{"formula": "cubic ScAl3", "sg": "Pm-3m", "case": "Mo randomly substituted for Sc, 5.8 per 100 lattice sites, or 23% of the Sc sites", "xc": "DFT (PBEsol)", "typical nearest-neighbor distance d(Mo–Mo) [Å]": 4.37, "typical separation of Mo from its nearest Sc neighbour [Å]": 3.86, "typical separation of Mo from its nearest Al neighbour [Å]": 2.68, "typical nearest-neighbor distance d(Sc–Sc) [Å]": 4.00, "typical separation of Sc from its nearest Al neighbour [Å]": 2.84, "typical nearest-neighbor distance d(Al–Al) [Å]": 2.81}